We ran HSE06 hybrid DFT on C_O-H complex near the a-Al2O3/a-InGa3Zn2O8 interface (5.9 Å into the amorphous InGa3Zn2O8 from interface 1) (remark: one site in one model; includes a wider rearrangement of the stack; an unsure charge correction; the passivant doesn't stay bonded at the defect; its depth differs with its charge; not checked against measurements) and found that its binding energy (positive if bound) relative to interstitial H 5.5 Å into the amorphous InGa3Zn2O8 (Fermi level at the VBM of amorphous InGa3Zn2O8) is -0.42 eV, its binding energy (positive if bound) relative to interstitial H 5.5 Å into the amorphous InGa3Zn2O8 (Fermi level at mid-gap of amorphous InGa3Zn2O8) is -0.42 eV and its binding energy (positive if bound) relative to interstitial H 5.5 Å into the amorphous InGa3Zn2O8 (Fermi level at the CBM of amorphous InGa3Zn2O8) is -0.42 eV.